Simulation summary

Task: estimate the r2SCAN+rVV10 result for the reaction Hf* + Cl* + HI(g) → HfI* + HCl(g) at a top Hf atom (originally bonded to 4 O and 3 Cl) on chlorinated monoclinic HfO2(-111), with 9.2 Cl per nm² (1.31 nm² cell) (remark: not checked against measurements; includes the strain of a crowded layer; may include a rearrangement of the surface).
Answer: reaction energy of ligand uptake 0.12 eV

Task: estimate the r2SCAN+rVV10 result for the reaction Al(NMe2)2* + F* + Ga(NMe2)3(g) → Al(NMe2)3* + GaF(NMe2)2(g) at a top Al atom (originally bonded to 2 O and 2 F) on amorphous Al2O3 with 7.2 F/nm² (1.11 nm² cell) (remark: not checked against measurements; a state may be metastable; one patch of a glass that a learned potential made; the surface is metastable, as it has a lower form).
Answer: reaction energy of ligand uptake 0.37 eV